Calculated properties

Calculations on the gas-phase dissociation AlMe2(OMe)⁺ → AlMe(OMe)⁺ + CH3 with ωB97M-V//ωB97X-D3(BJ) (remark: not checked against measurements) yield an E_diss at 0 K of 0.82 eV.

Calculations on the gas-phase dissociation O2⁺ → O⁺ + O (parent molecule: oxygen) with ωB97M-V//ωB97X-D3(BJ) (remark: not checked against measurements; unsure, as CCSD(T) disagrees) yield an E_diss at 0 K of 6.76 eV.

With ωB97M-V//ωB97X-D3(BJ), we obtain for the gas-phase dissociation CuCp2⁻ (rearranged) → CuCp + Cp⁻ (remark: not checked against measurements; the double hybrid and the other functionals disagree) an E_diss at 0 K of 2.27 eV.

With ωB97M-V//ωB97X-D3(BJ), we obtain for the gas-phase dissociation Ir(cod)⁻ → Ir⁻ + cod (cod: 1,5-cyclooctadiene) (remark: not checked against measurements; far from the other functionals) an E_diss at 0 K of 1.97 eV.

Calculations on the gas-phase dissociation SnMe(NMe2)⁺ → Sn(NMe2) + CH3⁺ with ωB97M-V//ωB97X-D3(BJ) (remark: not checked against measurements) yield an E_diss at 0 K of 4.70 eV.

Calculations on the gas-phase dissociation NiCl2(py)⁻ → NiCl(py) + Cl⁻ (py: pyridine) with ωB97M-V//ωB97X-D3(BJ) (remark: not checked against measurements; an electronic state is unsure) yield an E_diss at 0 K of 1.68 eV.

Calculations on the gas-phase dissociation TiF3(NMe2)⁻ → TiF3⁻ + NMe2 with ωB97M-V//ωB97X-D3(BJ) (remark: not checked against measurements) yield an E_diss at 0 K of 3.19 eV.

With ωB97M-V//ωB97X-D3(BJ), we obtain for GeCl4(NH3)⁻(g, loosely bound complex) → GeCl3(NH3)(g) + Cl⁻(g) (remark: not checked against measurements) an E_diss at 0 K of 1.81 eV.